Calculated properties

scalar-relativistic PBE0 predicts that a pair of neutral H and B atoms in vacuum (lowest electronic state found, classical scattering by the repulsive part of the potential, by centre-of-mass energy) (remark: not checked against measurements) has a cross section for momentum transfer at an energy of 100 eV of 0.352 Å², a cross section for momentum transfer at an energy of 300 eV of 0.108 Å² and a cross section for momentum transfer at an energy of 1000 eV of 0.0223 Å². RPBE predicts that diffusion of the Ni self-interstitial along the Σ11 (113)[1-10] symmetric tilt grain boundary in fluorite NiSi2 (remark: not checked against measurements; the defect's lowest form includes an antisite, and might come apart) has a segregation energy relative to the same defect in bulk NiSi2 (negative = favourable) of -1.48 eV. r²SCAN+rVV10 predicts that NiCp2 adsorbed on amorphous Al2O3 with 7.2 OH per nm² (coverage 0.90 per nm², intact) (remark: not checked against measurements; one small patch, and a learned potential made the glass; the surface is metastable, as it has a lower form) has an adsorption energy E_ads (negative = exothermic) of -0.86 eV. ωB97M-V/C-PCM//B3LYP-D4 gives the aqueous cleavage of the Ge-H bond of Ge(GeH3)2F-H (a cluster model of germanium) by OH⁻ (3 further explicit waters, etchant at 1 mol/L, associative path) (remark: this method missed its lab check; rough, as its top isn't a saddle; ωB97M-V's barriers for Ge and SiGe are far above those from measured etch rates) a Gibbs free energy barrier at 25 °C (largest rise from the reactants or any preceding minimum) of 105.3 kJ/mol and a log10 of the Eyring rate constant per bond (s⁻¹) at 25 °C and 1 M etchant of -5.6. r²SCAN+rVV10 gives EtOH adsorbed on bare α-quartz SiO2(0001), closed by siloxane bridges (coverage 0.70 per nm², intact) a closest nonbonded contact between adsorbate H and surface O of 2.36 angstrom. dielectric-dependent range-separated hybrid r²SCAN gives Pt atom adsorbed on the surface of a freestanding 1T-HfS2 monolayer (remark: depends on the cell's size; such values missed their lab check) a (0/-) CTL above the VBM of 2.73 eV, a (0/-) CTL below the CBM of 0.33 eV, a vacuum-referenced (0/-1) charge transition level of -4.77 eV, a (-/2-) CTL above the VBM of 3.16 eV, a (-/2-) CTL below the CBM of -0.10 eV and a vacuum-referenced (-1/-2) charge transition level of -4.34 eV. r²SCAN+rVV10 predicts that Ce-doped polar orthorhombic ZrO2 (Pca2₁) with Ce on 6.25% of cation sites (clamped to the polar phase's (111) plane at -1% biaxial strain, in its own lowest orientation, one quasi-random Zr30Ce2O64 cell) (remark: not checked against measurements) has a calculated energy gap (counting any defect levels) of 2.40 eV. r²SCAN-D4//PBE0-D3(BJ) predicts that the gas-phase reaction BiH2(OMe) → BiH3 + HCHO (remark: not checked against measurements) has a ΔrH(298 K) of 89.2 kJ/mol.